Simulation summary

Crystal & Space group & System & Method & Remark & Result \\
\hline
CaCu5-type Ni$_{5}$Yb & - & Co replacing Ni ($\mathrm{Co_{Ni}}$) (8-fold site), substitution level 1/30 & DFT-r2SCAN & doubtful: it includes the strain energy of another functional's geometry & ΔE$_{sub}$ 0.25 eV \\
GaO$_{5}$SrTa (110) surface & C2/c & d$_{slab}$ = 10.4 Å & DFT-HSE06 & - & theoretical band gap 5.27 eV \\
B$_{2}$Rh$_{2}$Sr & Fddd & - & r2SCAN+D3(BJ)-ATM & - & DOS within ~0.4 eV of E$_{F}$ 0.219 states/eV per atom \\
Ge$_{2}$N$_{2}$O & Cmc2$_{1}$ & Br replacing N ($\mathrm{Br_{N}}$), substitution level 1/16 & PET-MAD-S 1.6 (machine-learned potential) & - & ΔE$_{sub}$ 4.19 eV \\
Ag$_{2}$AsS$_{4}$Tl (010) surface & I222 & d$_{slab}$ = 10.2 Å & HISS & - & electron affinity 3.78 eV \\
AlNbRu$_{2}$ & Fm$\bar{3}$m & W replacing Nb ($\mathrm{W_{Nb}}$), substitution level 1/8 & DFT-HSE06 & - & ΔE$_{sub}$ 1.70 eV \\
Ca$_{4}$CuNi & Pmn2$_{1}$ & - & PET-OMat-S (machine-learned potential) & - & K$_{0}$ 25 GPa \\
Pb$_{4}$Se$_{4}$SnTe (11$\bar{2}$0) surface & R$\bar{3}$m & d$_{slab}$ = 8.7 Å & AM05 & - & electron affinity 3.48 eV \\